First-principles data

1. HgZnS2 (space group P3m1), +2% uniaxial strain along [11-20], other dimensions held: PET-OMat-S+D3(BJ) (machine-learned potential) strain energy per atom 2.399 meV per atom, σ (uniaxial, tension positive) 1.657 GPa
2. Na2MoO4 (space group Fd-3m), -1% uniaxial strain along [001]: LAK strain energy per atom 0.467 meV per atom, σ (uniaxial, tension positive) -1.229 GPa
3. In2Al2AsPSb2 (space group No. 25), uniaxially strained by -4.5% along [100]: DFT (PBE) strain energy per atom 13.53 meV per atom, σ (uniaxial, tension positive) -3.402 GPa
4. VReSe2S2, nanosheet, εyy = +1%, other strain components zero, y in-plane and ⊥ shortest lattice vector: DFT (PBE) strain energy per atom 0.955 meV per atom, in-plane uniaxial stress (+ tensile, − compressive) 1.117 N/m
5. Cu2InGaO4 (space group No. 164), +1.2% (0001) biaxial strain: DFT (PBE) strain energy per atom 2.222 meV per atom, mean biaxial stress (tension positive) 2.404 GPa
6. AgInPCl (space group No. 156), +1.5% (10-10) biaxial strain: DFT (PBE) strain energy per atom 2.582 meV per atom, mean biaxial stress (tension positive) 1.044 GPa
7. Cd2Zn2S3Se (space group No. 156), +3% (0001) biaxial strain: DFT (PBEsol) strain energy per atom 13.01 meV per atom, mean biaxial stress (tension positive) 3.130 GPa
8. GeSi2N4 (space group No. 6), -1% (100) biaxial strain: PET-OMat-S (machine-learned potential) strain energy per atom 2.940 meV per atom, mean biaxial stress (tension positive) -4.208 GPa
9. ordered AlAs0.4Sb0.6 (space group No. 119), (001)-plane biaxial strain: +1.5%, cell clamped out of plane: SevenNet-l3i5 (machine-learned potential) strain energy per atom 4.437 meV per atom, mean biaxial stress (tension positive) 1.645 GPa
10. Mo3WS8, sheet, +3.2% biaxial strain in its plane: DFT (PBE) strain energy per atom 28.50 meV per atom, average in-plane stress (tensile positive) 4.711 N/m
11. rhombohedral aluminium fluoride, +3% (0001) biaxial strain: DFT (PBEsol) strain energy per atom 3.302 meV per atom
12. AlBN2 (space group No. 156), -1.2% (0001) biaxial strain: HSE06 hybrid DFT (remark: doubtful: it includes the strain energy of another functional's geometry) strain energy per atom -1.762 meV per atom
13. TlGaSSe (space group No. 187), uniaxially strained by -1% along [1-100]: PBE+D3(BJ) strain energy per atom 0.550 meV per atom, σ (uniaxial, tension positive) -0.631 GPa
14. Ta2WRu9 (space group No. 123), (001)-plane biaxial strain: +1%, cell clamped out of plane: SevenNet-0 (machine-learned potential) strain energy per atom 5.304 meV per atom, mean biaxial stress (tension positive) 5.634 GPa
15. vacancy-ordered double perovskite potassium hexachlorotitanate, +1.6% [110] uniaxial strain, lateral dimensions fixed: PET-OMAD-S (machine-learned potential) strain energy per atom 0.518 meV per atom, σ (uniaxial, tension positive) 0.382 GPa
16. Pd2Ni2AuIn5 (space group No. 6), -2% (001) biaxial strain: PET-MAD-S 1.6 (machine-learned potential) strain energy per atom 7.016 meV per atom, mean biaxial stress (tension positive) -3.095 GPa
17. K4CdP2 (space group No. 166), uniaxially strained by -1.6% along [11-20]: r2SCAN meta-GGA strain energy per atom 0.762 meV per atom, σ (uniaxial, tension positive) -0.426 GPa
18. Zr3Si3N8 (space group No. 146), -2.4% (0001) biaxial strain: DFT (PBEsol) strain energy per atom 14.87 meV per atom, mean biaxial stress (tension positive) -8.894 GPa
19. InGa2Al2P5 (space group No. 160), +1.5% (11-20) biaxial strain: PET-MAD-S 1.6 (machine-learned potential) strain energy per atom 4.878 meV per atom, mean biaxial stress (tension positive) 2.370 GPa
20. ordered Hf0.75Zr0.25O2 (space group No. 25), uniaxially strained by +1% along [001]: DFT-LDA strain energy per atom 1.070 meV per atom, σ (uniaxial, tension positive) 3.431 GPa
21. In4Ga3AlN8 (space group No. 156), (11-20)-plane biaxial strain: -1.5%, cell clamped out of plane: MACE-MPA-0 (machine-learned potential) strain energy per atom 6.083 meV per atom, mean biaxial stress (tension positive) -4.839 GPa
22. ordered Sc0.5Al0.5N (space group No. 141), (001)-plane biaxial strain: +1.6%, cell clamped out of plane: DFT (PBEsol) strain energy per atom 6.809 meV per atom, mean biaxial stress (tension positive) 7.258 GPa
23. YIn2N3 (space group No. 71), -0.8% (001) biaxial strain: DFT (PBE) strain energy per atom 2.075 meV per atom, mean biaxial stress (tension positive) -2.748 GPa
24. chalcopyrite CuGaSe2 (space group I-42d), -1.6% biaxial strain in the (001) plane: SevenNet-0 (machine-learned potential) strain energy per atom 2.062 meV per atom, mean biaxial stress (tension positive) -0.923 GPa
25. ordered Sr5Ge1.5Si1.5 (space group No. 22), (100)-plane biaxial strain: +3%, cell clamped out of plane: PET-OMAD-S (machine-learned potential) strain energy per atom 13.51 meV per atom, mean biaxial stress (tension positive) 2.145 GPa
26. wurtzite AlN (space group P63mc), -1.5% biaxial strain in the (11-20) plane: rSCAN strain energy per atom 6.379 meV per atom, mean biaxial stress (tension positive) -6.468 GPa
27. CaF2-type cobalt disilicide, -0.8% (001) biaxial strain: PET-MAD-S 1.6 (machine-learned potential) strain energy per atom 1.149 meV per atom, mean biaxial stress (tension positive) -1.625 GPa
28. Sn2ZrPtS4Se4, nanosheet, +1.5% in-plane uniaxial strain perpendicular to the shortest lattice vector: PET-MAD-S 1.6 (machine-learned potential) strain energy per atom 1.802 meV per atom, in-plane uniaxial stress (+ tensile, − compressive) 0.956 N/m
29. SrCd2As2 (space group No. 164), +1.2% (0001) biaxial strain: PET-MAD-S 1.6 (machine-learned potential) strain energy per atom 2.406 meV per atom, mean biaxial stress (tension positive) 1.218 GPa
30. YRh3C (space group No. 221), uniaxially strained by -1.5% along [111]: PET-OMAD-S (machine-learned potential) strain energy per atom 1.971 meV per atom, σ (uniaxial, tension positive) -3.004 GPa
31. PZT 50/50 (space group No. 38), uniaxially strained by +1% along [010]: DFT (PBE) strain energy per atom 0.587 meV per atom, σ (uniaxial, tension positive) 1.159 GPa
32. Zr2GeSiO8 (space group No. 82), -2% (100) biaxial strain: PET-OMat-S+D3(BJ) (machine-learned potential) strain energy per atom 9.346 meV per atom, mean biaxial stress (tension positive) -7.524 GPa